DFT results

At the GGA-PBE level, Al3Cd2CrS8 (R-3m) shows a net spin moment of 0.21 μB/atom.
According to PET-MAD-S 1.6 (machine-learned potential), AlInS3 (R32) has an atomic volume of 19.7 Å^3/atom.